Simulation summary

When the reaction [C4H9O3P]H* + Hf(MeCp)2Me(OMe) → [C4H9O3P]Hf(MeCp)2(OMe)* + CH4 (Hf(MeCp)2Me(OMe) = methoxo(methyl)bis(methylcyclopentadienyl)hafnium) at a full inhibitor layer of butylphosphonic acid (bound by BuPO3H2 + OH* → PC4H10O3* + H2O; 3.4 per nm²) on a-SiO2 (4.1 OH/nm²) (1.45 nm² surface unit cell) is calculated with HSE06-D3(BJ)//r2SCAN+rVV10 (remark: not checked against measurements; one patch of a glass that a learned potential made; the slab has a lower form; the top may be a constrained point on the way into the layer), the ΔE_TS (vs. separated reactants) is 0.58 eV.